{"formula": "CuSn3As5", "sg": "P21/m, #11", "xc": "r²SCAN+rVV10", "E_form [eV per atom]": -0.04}
{"formula": "V2Mo5N8", "sg": "P31m", "xc": "r2SCAN", "E_form [eV per atom]": -0.79}
{"formula": "HfMnB4", "sg": "Pbam, #55", "xc": "r2SCAN", "ρ [g cm⁻³]": 8.75, "E_compound − E_competing phases [meV/atom]": 35, "energy of cohesion [eV per atom]": 6.40, "D(E_F) [per eV per atom]": 0.23}
{"formula": "Co2GaF7", "sg": "C2/c", "xc": "r²SCAN+U", "E_form [eV per atom]": -2.56}